First-principles data

crystal	symmetry	system	method	remark	result	lab value
hexagonal MgYPt₂P₂	P6₃/mmc, hexagonal	-	DFT (PBEsol)	-	mean density of states in a window of roughly ±0.4 eV centred on EF 0.359 states/eV per atom	-
trigonal BaCaAu₂As₂	P3̄m1, trigonal	(112̄0) facet, 11.1 Å slab	optB88-vdW	-	work function 3.71 eV	-
RbFeS2	C2/c	(001) surface, 9.5 Å film	DFT (r2SCAN)	-	largest atomic spin magnetic moment 2.207 Bohr magnetons	-
rhombohedral LiMgH₃	R3̄, rhombohedral	Zn_Li, substitution level 1/8	r²SCAN+rVV10	doubtful: the moment doesn't fit the electron count, so bands are partly filled on this k-mesh	net spin magnetisation per cell 0.852 Bohr magnetons; largest atomic spin magnetic moment 0.226 Bohr magnetons	-
BaBi2O6	P-31m	S substituting for O, 1 in 18	DFT (LDA)	doubtful: it includes the strain energy of another functional's geometry	substitution energy E_sub 1.76 eV	-
Ca2NF	Fd-3m	-	PET-MAD-S 1.6 (machine-learned potential)	-	average volume per atom 15.4 Å^3/atom	-
chalcopyrite magnesium silicon phosphide	-	Au_Mg, substitution level 1/16	DFT (LDA)	doubtful: the moment doesn't fit the electron count, so bands are partly filled on this k-mesh	net spin magnetisation per cell 0.747 Bohr magnetons; largest atomic spin magnetic moment 0.124 Bohr magnetons	-
D019 Mg₃Y	P6₃/mmc, hexagonal	neutral Hᵢ, 24-atom cell, Mg-rich growth conditions	DFT (r2SCAN)	-	formation enthalpy -0.51 eV	-
trigonal Hf₆CN	P3̄1c, trigonal	neutral Hᵢ, periodic cell with 32 atoms	DFT (PBEsol)	-	mean density of states in a window of roughly ±0.4 eV centred on EF 0.690 states/eV per atom	-
WNi2	P6/mmm	-	DFT (PBEsol)	-	cell length a 4.048 Å; unit cell dimension c 2.531 Å; density 13.93 g cm⁻³; mean distance to the closest neighbouring atom 2.401 Å; minimum distance between any two atoms 2.337 Å	-
YNiGa2	Cmcm	(001) surface, 9.9 Å film	DFT (PBEsol)	-	work function 4.20 eV	-
monoclinic Al₆P₃As₂Sb	Cm, monoclinic	neutral As_P (site 1 of 3), 36-atom supercell, elemental reference states	SevenNet-0 (machine-learned potential)	-	formation enthalpy 0.27 eV	-
rhombohedral BaRh₂Zn	R3̄m, rhombohedral	Ag_Rh, 6.25% Ag substitution	DFT (r2SCAN)	-	mean density of states in a window of roughly ±0.4 eV centred on EF 0.578 states/eV per atom	-
Tl2CdGeSe4	I-42m	(001) surface, 6.7 Å film	sX-LDA	-	computed band gap 0.25 eV	bulk Tl2CdGeSe4 (tetragonal, I-42m): band gap = 1.71 eV
ilmenite-type sodium manganese trichloride	-	neutral V_Na, periodic cell with 30 atoms	AM05	-	net spin magnetisation per cell 29 Bohr magnetons; largest atomic spin magnetic moment 4.497 Bohr magnetons	-
tetragonal Sc₂AgAl₂	P4/mbm, tetragonal	Cd_Ag, substitution level 1/6	DFT (r2SCAN)	-	mean density of states in a window of roughly ±0.4 eV centred on EF 0.629 states/eV per atom	-